First-principles data

| crystal | space group | system | functional | remark | result |
|---|---|---|---|---|---|
| orthorhombic Hf₀.₅Zr₀.₅O₂ capacitor with W(001) electrodes and 6.0 excess oxygen atoms per nm² | - | O atom (bonded to 2 Zr at 2.13 to 2.23 Å and 2 Hf at 2.16 to 2.23 Å; 2.8 Å from the defect's centre; 4.1 Å into the orthorhombic Hf0.5Zr0.5O2 from the electrode's outer plane that the polarization points towards) at interstitial F (2.5 Å into the orthorhombic Hf0.5Zr0.5O2 from the electrode's outer plane that the polarization points towards) in a stack | r2SCAN ΔSCF | atoms' shifts narrowly missed their lab check; one small model of the interface; the stack has a lower, rebuilt form; includes a wider rearrangement of the stack; the oxide's binding energies are probably too high | Fermi-level-referenced O 1s binding energy (calibrated with one measured line) 530.94 eV |
| Si(001)/Si₄O₅N₂ interface | - | Si dangling bond (backed by three Si, a centre of the Pb family) with B in place of the Si near the interface, 0.9 Å into the Si from interface 1 | HISS | one site in one model; the same calculation in HSE06 missed its lab check | defect level (0/-1) above EV of silicon 1.00 eV |
| elementary step Mo(C₆H₆)₂* + * → Mo(C₆H₆)* + C₆H₆* on Mo(111) | - | - | harmonic transition-state theory on RPBE//rev-vdW-DF2 | the path may rise further; only an estimate, as no saddle converged; the reactant is unbound in this method, so this means little | log10(k1/s⁻¹), forward step, T = 200 °C -2.7; log10(k1/s⁻¹), forward step, T = 300 °C 0.1; log10(k1/s⁻¹), forward step, T = 400 °C 2.0 |
| O₂ on Rh(111) with 1.9 preadsorbed MeCp ligands per nm² | - | 1.57 nm² cell | optB88-vdW//rev-vdW-DF2 | the same calculation in rev-vdW-DF2 missed its lab check on clean surfaces | adsorption energy ΔE_ads (exothermic negative) -1.96 eV |
| amorphous hydrogenated silicon-rich nitride (SiN:H) with 13 atomic percent hydrogen (simulation cell Si₅₂N₅₆H₁₆) | - | reaction Si-Si + H2 → Si-H + H-Si of one molecule with one Si-Si bond, at one 2.43 Å bond picked as typical, with the attacked Si bonded to 1 H, 2 N and 1 Si, and the leaving Si to 3 N and 1 Si at angles of 91°, 98° and 145° to the bond | r2SCAN+rVV10 | the glass is a bond-switching model | ZPE(pre-reaction complex) − ZPE(free molecule) − ZPE(empty glass) 0.08 eV; ΔZPE of reaction (vs. free molecule + bare glass) 0.24 eV |
| Si(100)-(2×1):H,OH with one of each on every dimer and all OH along the same edge of the row | - | N atom (in a molecule with no bond to the surface; bonded to 2 N; accepting an H bond from O) of intact adsorbed benzotriazole, coverage 0.85 per nm² | PBEsol ΔSCF on r2SCAN+rVV10 geometries | its lab check passed, but had no case like this; the surface is metastable, as it has a lower form; less sure, as electrons probably drifted into a level that the hole pulls down | N 1s core ionization energy (relative to the vacuum level of the surface with no adsorbate, calibrated using one experimental peak) 405.87 eV |
| amorphous Ga-Zn-O with Ga:Zn = 1:5 | - | O atom (bonded to 4 Zn; 3.29 Å from the defect) at interstitial H (charge +1; as a hydroxyl; nearest metals Zn at 2.6 Å, Zn at 2.6 Å, Zn at 2.7 Å, Zn at 3.1 Å and Ga at 3.4 Å) | r²SCAN | not checked against measurements; a learned potential made the glass; includes a lasting rearrangement of the glass; without the cell's charged background, about 0.2 eV higher per unit of positive charge; with the core hole its sign may differ | ΔEB(O 1s, initial state) with respect to the pristine-film O average 0.01 eV; initial-state ΔBE(O 1s) vs. the same atom without the defect 0.28 eV |
| Ga at the Σ13 (320)[001] STGB in fcc Cu | - | most stable site, one solute atom per 0.69 nm² | r²SCAN | - | shortest Ga–Cu interatomic distance involving the solute 2.67 Å; Bader charge of solute Ga 0.27 e; volume of the Voronoi polyhedron around the Ga solute 13.8 Å3 |
| pristine Al(111) | - | ordered monolayer of the alcohol C8H18O (R-OH → RO* + ½ H2, R = octyl), 4.15 molecules per nm², 2 per cell | rev-vdW-DF2 | this kind of calculation missed its lab check; such tilts were far too large | average cant angle of the tails, measured from the surface normal 45 deg |
| (001)-oriented polar orthorhombic Hf₀.₅Zr₀.₅O₂ (space group Pca2_1) between short-circuited (110)-oriented molybdenum electrodes | - | 8 cation planes thick, ordered alloy, bcc Mo strained to fit the film, abrupt single-domain model, polarization counted from cubic fluorite, polarized from bottom to top, with one added H atom between cation planes 4 and 5 from the bottom, one per 79 Å², neutral cell | r2SCAN+rVV10 | not checked against measurements | d(H–O) from the added H to the nearest O, relaxed 0.97 Å; d(H–Hf) from the added H to the nearest Hf, relaxed 2.41 Å |
| copper dialuminide | I4/mcm, #140 | vacancy-assisted La migration, on Al's site, paired with a vacancy of Al, rich limits set by the pure elements or spontaneous vacancies, ignoring other compounds | r²SCAN | this method missed its lab check; an upper bound; diffusion in real samples may be far faster | diffusion activation energy at the equilibrium vacancy concentration under Cu-rich conditions 1.69 eV; diffusion activation energy at the equilibrium vacancy concentration under Al-rich conditions 1.93 eV |
| rhodium silicide | Pnma, #62 | Hf on the Si site (Hf(Si)), rich limits set by the pure elements or spontaneous vacancies, ignoring other compounds | r²SCAN | not checked against measurements | defect formation energy of dissolved Hf, Rh-rich chemical potentials, bulk Hf reference -0.43 eV; defect formation energy of dissolved Hf, Si-rich chemical potentials, bulk Hf reference 1.26 eV |
| amorphous Ga-Zn oxide (Ga:Zn = 2:1) | - | O atom (bonded to 2 Ga and 2 Zn; 3.73 Å from the defect) at interstitial H (charge -1; as H on metal; nearest metals Ga at 1.6 Å, Ga at 3.3 Å, Ga at 3.4 Å, Ga at 3.5 Å and Ga at 3.5 Å) | r²SCAN | such values missed their lab check; a learned potential made the glass; usually not the lowest form at this charge; the sign means little, as η is near 1 | oxygen-17 quadrupolar coupling C_Q -3.89 MHz; electric-field-gradient (EFG) asymmetry η 0.90 |
| F-covered Re(0001) (8.6 F atoms per nm² on the terrace) | - | etch step *ReF4 + *F → ReF5(g) (the Re is an adatom, and takes F from the terrace), 1.05 nm² cell | r2SCAN+rVV10 | not checked against measurements; the reference surface relaxed to a lower form; the surface rearranged as it relaxed | reaction energy excluding product desorption 0.08 eV |
| wurtzite AlN | P63mc | Hf on Al's site next to Y on Al's site, charge 0, spin 1/2, about C1 symmetry | DD-PBE0 on HSE06 geometries | - | summed spin population Σρ(Al) 0.18 electrons; summed spin population Σρ(Hf) 0.31 electrons; summed spin population Σρ(N) 0.29 electrons; summed spin population Σρ(Y) 0.22 electrons |
| interstitial O in non-crystalline In-Zn oxide of metal ratio In:Zn = 1:3 | - | at a site where it rests at charge 0 as a peroxide ion, with O bonded to Zn at 1.94 Å, Zn at 2.08 Å, Zn at 2.15 Å, and O bonded to Zn at 1.99 Å, Zn at 2.14 Å, Zn at 2.29 Å, Fermi level at the conduction band minimum, against ½O2 | r²SCAN | a learned potential made the glass; not checked against measurements, and a related check on crystals missed; one site in one model; includes a lasting rearrangement of the glass | E_f (q = -2) -0.15 eV |